DFT results

At the SevenNet-0 (machine-learned potential) level, Hg₂CdSn₂S₅ in R3m, rhombohedral shows a lowest optical-branch frequency at the BZ center (negative for an imaginary mode) of -54.76 cm⁻¹.
According to HSE06+D3(BJ), C₂H₇ClN₄O₅ in P2₁/c, monoclinic (at 6 GPa) has a lowest optical-branch frequency at the BZ center (negative for an imaginary mode) of 73.04 cm⁻¹.